{"compound": "Mg4Ba4AsP3O2", "space_group": "Amm2", "system": "-4.5% biaxial strain in (010), no Poisson relaxation", "method": "HSE06", "mean distance to the nearest neighbour [Å]": 2.479, "shortest distance from O to its first shell of neighbours [Å]": 2.126, "longest distance from O to its first shell of neighbours [Å]": 2.126}
{"compound": "Mo2PbCaO8", "space_group": "I-4", "method": "HSE06", "calculated smallest direct gap [eV]": 4.423, "hole mass (harmonic mean over directions) [m_e]": 1.839}